Simulation summary

formula, symmetry, system, functional, remark, result
reaction cyclo[C(CH3)CH2CH2CHCH]* → MeCpH* + H* on Ir(111), -, MeCpH: 1-methylcyclopentadiene, rev-vdW-DF2, -, C-H distance in the transition state (breaking bond) 1.46 Å; magnitude of the transition state's imaginary frequency (rigid slab) 696 cm-1; net Bader charge on the adsorbate in the transition state 0.00 e; zero-point correction to the forward barrier -0.12 eV
reaction Ti(cyclo[CCHCHCHCH])(Cp)* → Ti(Cp)* + cyclo[CCHCHCHCH]* on Si-terminated C49-TiSi2(021) (axes a < c < b), -, -, r²SCAN+rVV10//rev-vdW-DF2, this method puts whole depositions too far uphill, reaction energy (each species adsorbed separately) 0.23 eV
amorphous In-Ga-Zn oxide (In:Ga:Zn = 3:1:2), -, "Zn atom (neighbours O at 1.94, 1.98, 1.99 and 2.14 Å; nearest metal Zn at 2.78 Å; 3.58 Å from the defect) at an O vacancy (charge +2; the missing O was bonded to 1 In, 1 Ga and 2 Zn; nearest metals Ga at 1.9 Å, In at 2.4 Å, Zn at 2.4 Å, Zn at 2.9 Å and Zn at 3.0 Å)", LAK ΔSCF on r²SCAN geometries, "not checked against measurements; a learned potential made the glass; includes a lasting rearrangement of the glass; without the cell's charged background, about 0.2 eV higher per unit of positive charge", core-level Zn 2p binding-energy shift (relative to its element's mean in the defect-free film) 0.49 eV
InGaZnO4 in the amorphous state, -, "O atom (bonded to 2 Ga and 1 Zn; to 2 Ga and 2 Zn without the defect; 3.68 Å from the defect) at an O vacancy (charge 0; the missing O was bonded to 2 In, 1 Ga and 1 Zn; nearest metals In at 2.1 Å, Zn at 2.2 Å, In at 2.3 Å, Ga at 2.4 Å and Zn at 3.3 Å)", HSE06 on r²SCAN geometries, such values missed their lab check; a learned potential made the glass, quadrupole coupling C_Q of ¹⁷O 5.25 MHz
cubic AuAl2, No. 225, "F interstitial, F at its most stable position, relative to F2 gas", r²SCAN+rVV10 on rescaled r²SCAN geometries, not checked against measurements, solution energy (without zero-point energy) -2.02 eV; solution energy (with zero-point energy from r2SCAN) -2.00 eV
the reactant complex of the gas-phase protolysis TaI5 + CH3OH → Ta(CH3O)I4 + HI, -, singlet, ωB97X-D3(BJ), -, H-I distance (bond that the reaction forms) 2.75 Å; H-I Mayer bond order (bond that the reaction forms) 0.03
gaseous MoO2I2⁺, -, "doublet, cation of: diiododioxomolybdenum", ωB97X-D3(BJ), -, Hirshfeld charge on the Mo atom 0.88 e; Hirshfeld charge on each O atom -0.22 e; Hirshfeld charge on each I atom 0.28 e; Hirshfeld spin population on the Mo atom -0.04; Hirshfeld spin population on each O atom 0.00; Hirshfeld spin population on each I atom 0.53
wurtzite BeO, No. 186, "Li substitutional on Be, lowest-energy configuration for each charge state", HSEsol, not checked against measurements, "relaxation volume (charge -1, Fermi level at the valence band top) 4.9 Å³; relaxation volume (charge -1, Fermi level at the conduction band bottom) -3.0 Å³; slope of the formation energy with tensile biaxial strain in the (001) plane (charge -1, Fermi level at the valence band top) -188 meV/%; slope of the formation energy with tensile strain under uniaxial stress along [100] (charge -1, Fermi level at the valence band top) -70 meV/%"
antimonselite (Sb2Se3), -, "Ga substitutional on Sb, Wyckoff 4c, CN = 5 (Se), d_avg = 2.84 Å", r²SCAN+rVV10 with HSE06 band edges, a lower state may be missing, zero phonon line (hole capture at charge -2) 0.96 eV; relaxation energy (hole capture at charge -2) 0.55 eV; mean phonon energy (hole capture at charge -2) 12 meV; lower bound on the Huang Rhys factor (hole capture at charge -2) 46.8; classical barrier to nonradiative capture (hole capture at charge -2) 0.08 eV; emission width at 300 K (hole capture at charge -2) 0.40 eV
•C≡Si3 center with Cl added close to the SiO2/4H-SiC{0001} interface, -, 0.9 Å into the 4H-SiC from its (000-1) carbon-face interface with SiO2 (interface 2), HISS, one site in one model; shallow levels aren't counted; a lower structure may be missing, stable charge across the gap of 4H-SiC 0.00 e
AlH(CH3)2F* dissociation into AlH(CH3)F* and CH3* on the Al/Ir-terminated IrAl(110) surface, -, -, harmonic transition-state theory on rev-vdW-DF2, this method missed its lab check on barriers; a bond is so stretched that an adsorbate may be little more than its pieces, "log10 of the forward rate constant in s⁻¹ (200 °C) 11.5; log10 of the forward rate constant in s⁻¹ (300 °C) 11.8; log10 of the forward rate constant in s⁻¹ (400 °C) 12.0; log10 of the backward rate constant in s⁻¹ (300 °C, per site at unit coverages) 7.4"
bare W(110), -, "surface W atom (bonded to H and 10 W, and to 2 C of the adsorbate; 0.1 Å above the adsorbate-free surface's top heavy atom) beside reacted EtI (split into C2H5 (on W) and I (on W)), coverage 0.88 per nm²", PBEsol ΔSCF on r²SCAN+rVV10 geometries, "its lab check passed, but had no case like this; other products may be lower", "core-level W 4f7/2 binding energy (from the Fermi level, calibrated to one measured line) 31.41 eV; core-level W 4f7/2 binding-energy shift (relative to the substrate's own line) 0.02 eV"
the aqueous oxidation of the Ge-H bond of GeH2(GeH3)-H (a cluster model of germanium) by H2O2, -, "3 further explicit waters, etchant at 1 mol/L, one-step oxidation", ωB97M-V/C-PCM//B3LYP-D4, "this method missed its lab check; the change with temperature is unreliable; B3LYP-D4 and ωB97M-V disagree, so the saddle may be misplaced; probably too high, as this functional overestimates saddles with a long O-O bond; ωB97M-V's barriers for Ge and SiGe are far above those from measured etch rates", "log10 of the Eyring rate per bond in s⁻¹ (80 °C, 1 mol/L of etchant) -15.2"
rock-salt TiN(001) / Al-terminated θ-CuAl2(110) junction, -, "written bottom/top, 12:5 surface unit cells matched, mismatch strain up to 2.2%, each crystal twisted by 16° from the previous one (close-packed rows)", PBEsol + Landauer transport, the same calculation in r2SCAN missed its lab check on sharp joins of pure metals; an idealized interface; may not be converged; a lower structure may exist, specific resistance 1.92 fΩ m²; mean electron reflection probability (incident from the lower TiN) 69.3 %; mean electron reflection probability (incident from the upper CuAl2) 63.1 %; Landauer conductance per area 0.3439 ×10¹⁵ S/m²
gas-phase dissociative ionization e⁻ + HfCpF2 → HfF2⁺ + Cp + 2 e⁻, -, -, ωB97M-V//ωB97X-D3(BJ), not checked against measurements, thermochemical threshold energy at 0 K 12.03 eV
Ti_Zr at the 180° domain wall on (010) in polar orthorhombic ZrO2 (space group Pca2_1), -, "tetragonal order reversed and polar layers in registry across the DW (local Pbca structure), defect charge 0, site (0, 0, 0) of the nonpolar reference cell, 1 defect/54 Å² of DW", HSE06 on r²SCAN+rVV10 geometries, not checked against measurements, binding energy to the wall (positive if they attract) -0.005 eV; size of its energy difference between the two domains 0.001 eV
the transition state of the gas-phase reaction HF + Si(OH)3(Si(OH)3) → SiH(OH)3 + SiF(OH)3, -, "singlet path; second reactant: a molecular model of an oxygen vacancy, which is an Si-Si bond; surface modeled: silica", ωB97X-D3(BJ), -, Si-F distance (forming bond) 2.17 Å; Si-F Mayer bond order (forming bond) 0.35
gaseous SiFBr2, -, name: dibromofluorosilyl radical, ωB97X-D3(BJ), -, Si-F distance 1.595 Å; Si-Br distance (center to ligand) 2.201 Å; Br-Si-Br angle 111 degrees; Br-Si-F angle 108 degrees
amorphous InGaZnO_x (In/Ga/Zn molar ratio 2/2/1), -, "Ga atom (bonded to 4 O; 2.78 Å from the defect) at interstitial H (charge -1; as H on metal; nearest metals In at 1.8 Å, In at 2.0 Å, Ga at 2.8 Å, In at 3.1 Å and Zn at 3.2 Å)", HSE06 on r²SCAN geometries, "such values missed their lab check; a learned potential made the glass; usually not the lowest form at this charge; the sign means little, as η is near 1", quadrupole coupling C_Q of ⁷¹Ga 8.8 MHz
*Si3H8 + *Cl → *SiH3SiH2SiH2 + *HCl on the mixed Co/Si-terminated CoSi(100) surface, -, -, r²SCAN+rVV10//rev-vdW-DF2, not checked against measurements; an adsorbate has partly split; the slab's lower magnetic state isn't used, reaction energy (each species adsorbed separately) 0.58 eV
reaction of TaI5 with CH3OH to form Ta(CH3O)I4 and HI in the gas phase, -, -, transition-state theory with Eckart tunneling on PBE0-D3(BJ)//ωB97X-D3(BJ), the same calculation in ωB97M-V missed its lab check on rates, "log10 of the rate constant in cm³ molecule⁻¹ s⁻¹ (100 °C, high-pressure limit) -13.9; log10 of the rate constant in cm³ molecule⁻¹ s⁻¹ (200 °C, high-pressure limit) -13.9; log10 of the rate constant in cm³ molecule⁻¹ s⁻¹ (300 °C, high-pressure limit) -13.9; log10 of the rate constant in cm³ molecule⁻¹ s⁻¹ (400 °C, high-pressure limit) -13.9"
baddeleyite (ZrO2), -, "Sn substitutional on Zr, charge +1, spin 1/2, about C1 symmetry, nucleus: O with 3 Zr at 2.05 to 2.22 Å, 2.65 Å from the atom with the most spin", r²SCAN on HSE06 geometries, in a test radical the isotropic part was over 25% off the all-electron value, isotropic ¹⁷O hyperfine coupling a -18.4 MHz; axial ¹⁷O hyperfine coupling b (A∥ = a + 2b) -17.7 MHz
oxygen-deficient Ga-doped rutile TiO2 (2 Ti-site Ga and 1 O vacancy in 8 f.u.), -, "lowest-energy configuration found, (110) film coherently strained to RuO2, space group P1", DFT (PBEsol), not checked against measurements; for one orientation of the dopants, strain energy relative to the stress-free cell 55.1 meV per formula unit; mean in-plane stress (positive if tensile) 1.8 GPa; strain imposed on the film's plane through the basal lattice constant (positive if tensile) -2.78 %; strain imposed on the film's plane through lattice constant c (positive if tensile) 4.24 %
monoclinic (P21/c) HfO2 with V on 3.12% of the cation sites and N on 1.56% of the anion sites, -, "stress-free, one quasi-random Hf31VO63N cell", r²SCAN+rVV10, not checked against measurements, mean optical permittivity 4.69